Computed values

* Nb<sub>2</sub>Ti<sub>3</sub>CN<sub>4</sub> (Cm), Ta-for-Nb substitution (next to 2 C and 4 N), 25% Ta substitution: AM05 N(E) within ~0.4 eV of E<sub>F</sub> 0.400 states/eV per atom
* aluminum chloride (AlCl3) (C2/m), 2D sheet, 3-layer slab: PBE+D4 E<sub>vac</sub> − E<sub>VBM</sub> 7.88 eV
* ZrO<sub>2</sub> (zirconia) (P4<sub>2</sub>/nmc), (100) surface, d<sub>slab</sub> = 12.7 Å: revTPSS calculated E<sub>g</sub> (direct) 3.464 eV; vs lab value: ZrO2 (tetragonal, P42/nmc): smallest direct gap 5.87 eV (film, nanostructure, 5 nm layers in Al2O3 nanolaminate, Al2O3 absorption subtracted, optical transmission and reflection)
* CoCu2 (I4/mmm), (001) surface, 22.5 Å film: DFT-PBE vacuum work function 4.54 eV
* Al<sub>4</sub>CuAu(110) surface (Cmme), d<sub>slab</sub> = 11.0 Å: DFT-PBEsol (remark: doubtful) density of states at the Fermi energy 0.294 states/eV per atom
* RhIrBa<sub>2</sub>Sr<sub>2</sub>O<sub>8</sub> (Amm2): SCAN N(E) within ~0.4 eV of E<sub>F</sub> 0.308 states/eV per atom, spin polarization P close to the Fermi level -51.81 %, largest single-site spin moment (m<sub>max</sub>) 0.867 μB
* NbTaLi<sub>2</sub>O<sub>6</sub> (R3): DFT (LDA) (remark: doubtful: it includes the strain energy of another functional's geometry) mixing energy relative to LiTaO<sub>3</sub> and LiNbO<sub>3</sub> in the R3c structure 2.042 meV per atom
* In<sub>3</sub>AgNa<sub>2</sub>S<sub>6</sub> (C2/m): DFT-r2SCAN calculated band gap E<sub>g</sub> 1.30 eV